Simulation summary

When a vacancy on the Be sublattice (V(Be)) in ordered BeTe0.75Se0.25 (No. 115) (at (x, y, z) = (0, 0.5, 0.61), Wyckoff 2g) is calculated with r²SCAN with HSE06 band edges (remark: further charges may be stable), the zero-phonon line (ZPL) for electron capture at q = -1 is 1.63 eV. When Ni replacing Cd (Ni(Cd)) in Cd3BeS4 (No. 121) (Wyckoff position 2a (0, 0, 0)) is calculated with r²SCAN with HSE06 band edges, the transition level ε(0/+) measured from the VBM is 0.37 eV, the transition level ε(0/+) measured down from the CBM is 2.33 eV, the transition level ε(−/0) measured from the VBM is 2.21 eV and the transition level ε(−/0) measured down from the CBM is 0.50 eV. We ran DFT-r2SCAN on the (110) surface of Cu2MnIn (Fm-3m) (ending in Cu2MnIn over Cu2MnIn) and found that its vertical relaxation of surface copper (negative towards the centre of the slab) is -0.09 angstrom, its vertical relaxation of surface manganese (negative towards the centre of the slab) is 0.01 angstrom and its vertical relaxation of surface indium (negative towards the centre of the slab) is 0.21 angstrom. We ran r²SCAN+U on cubic perovskite RbMnCl3 (100) (terminated by half a layer of RbCl over MnCl2) and found that its position of filled surface states above the valence band edge is 0.43 eV, its lowest empty surface level below the bottom of the conduction band is 0.19 eV and its isotropic part of the surface stress tensor (positive for tension) is 0.3 N/m.